First-principles data

According to rev-vdW-DF2, Cl adsorbed on the Si-terminated (112) surface of tetragonal MoSi2 with 14.5 preadsorbed O atoms per nm² (simulation cell of 1.24 nm² in the surface plane) (remark: the surface itself rearranges; the layer rearranges into a higher form than its reference, and a lower one may exist; the layer has a lower arrangement that the search missed; may include a further rebuilding of the surface) has a net Bader charge on the adsorbate of -0.71 e, a work function change on adsorption of -0.34 eV and a highest harmonic wavenumber of the adsorbate of 393 cm-1.
At the rev-vdW-DF2 level, Al(EtCp)(CH3) adsorbed on Al/Ni-terminated NiAl(110) shows a net Bader charge on the adsorbate of 0.35 e, a work function change on adsorption (one adsorbate per 0.94 nm²) of -0.60 eV and a highest harmonic wavenumber of the adsorbate of 3121 cm-1.
At the r2SCAN+rVV10 level, HfCp2Me2 adsorbed on Co(0001), with a full layer of H in fcc hollows (molecular adsorption, coverage 1.19 nm⁻²) shows a net Bader charge on the adsorbate of -0.02 e, a work function change on adsorption of 0.07 eV and a magnitude of the adsorbate's Hirshfeld spin moment of 0.00 μB.
According to rev-vdW-DF2, adsorbed cyclo[C(C(C)(CH3))CHCHC(CH2)CHCH] on the Ru(0001) surface has a net Bader charge on the adsorbate of -0.90 e, a work function change on adsorption (one adsorbate per 1.59 nm²) of -0.84 eV and a highest harmonic wavenumber of the adsorbate of 3080 cm-1.
According to rev-vdW-DF2, CH3/Rh(111) with 1.3 acac nm⁻² preadsorbed (1.57 nm² cell, acac: acetylacetonate) has a net Bader charge on the adsorbate of -0.19 e, a work function change on adsorption of -0.14 eV and a highest harmonic wavenumber of the adsorbate of 2773 cm-1.
At the rev-vdW-DF2 level, AlH3Cl adsorbed on IrAl(110) exposing both Al and Ir atoms (remark: a bond is so stretched that an adsorbate may be little more than its pieces) shows a net Bader charge on the adsorbate of 0.19 e, a work function change on adsorption (one adsorbate per 1.02 nm²) of 0.11 eV and a highest harmonic wavenumber of the adsorbate of 1956 cm-1.
According to r2SCAN+rVV10, ZnMe2 adsorbed on bare anatase TiO2(101) (molecular adsorption, coverage 0.86 nm⁻²) has a net Bader charge on the adsorbate of 0.05 e and a vacuum level shift on adsorption of -0.19 eV.
At the rev-vdW-DF2 level, cyclo-C(CC)CCH(O)CCHCH_ads at the Mo(111) surface shows a net Bader charge on the adsorbate of -3.25 e, a work function change on adsorption (one adsorbate per 1.2 nm²) of -0.11 eV and a highest harmonic wavenumber of the adsorbate of 3102 cm-1.
At the r2SCAN+rVV10 level, CO adsorbed on hydroxylated monoclinic HfO2(-111), with 2.3 terminal OH, 2.3 bridging OH and 2.3 H2O per nm² (coverage 0.76 per nm², intact) shows a net Bader charge on the adsorbate of -0.01 e and a vacuum level shift on adsorption of -0.11 eV.
According to r2SCAN+rVV10, the SiH4/monoclinic ZrO2(-111) adsorption system, bare surface (molecular adsorption, coverage 0.75 nm⁻²) (remark: at best metastable, as a reacted form is lower in r2SCAN+rVV10) has a net Bader charge on the adsorbate of 0.17 e and a vacuum level shift on adsorption of 0.33 eV.
At the r2SCAN+rVV10 level, HF adsorbed on fluorinated MgO(111), with 13.1 bridging F per nm² (molecular adsorption, coverage 1.09 nm⁻²) shows a net Bader charge on the adsorbate of -0.01 e and a vacuum level shift on adsorption of 0.64 eV.
At the r2SCAN+rVV10 level, atomic H adsorbed on bare α-quartz SiO2(0001), closed by siloxane bridges (coverage 0.70 per nm²) shows a net Bader charge on the adsorbate of 0.01 e, a vacuum level shift on adsorption of 0.03 eV and a magnitude of the adsorbate's Hirshfeld spin moment of 0.93 μB.
At the r2SCAN+rVV10 level, TaF5 adsorbed on a bare RuAl(110) slab (molecular adsorption, coverage 1.00 nm⁻²) shows a net Bader charge on the adsorbate of -0.78 e and a work function change on adsorption of 0.85 eV.
According to r2SCAN+rVV10, tricarbonyl(2,3-dimethylbutadiene)ruthenium adsorbed on TiN(111), with a full layer of O in the places of the next N (molecular adsorption, coverage 1.08 nm⁻²) (remark: an idealized termination) has a net Bader charge on the adsorbate of 0.04 e and a work function change on adsorption of -0.13 eV.
According to rev-vdW-DF2, CF3C(O)CC(O)O_ads on copper (111) has a net Bader charge on the adsorbate of -1.53 e, a work function change on adsorption (one adsorbate per 1.41 nm²) of 0.90 eV and a highest harmonic wavenumber of the adsorbate of 1670 cm-1.
At the r2SCAN+rVV10 level, HfCp(NMe2)3 adsorbed on bare cubic TaN(100), distorted (molecular adsorption, coverage 0.65 nm⁻²) (remark: the thin slab distorts; the surface is metastable, as it has a lower form; a bond of the surface opens) shows a net Bader charge on the adsorbate of -0.31 e and a work function change on adsorption of -0.42 eV.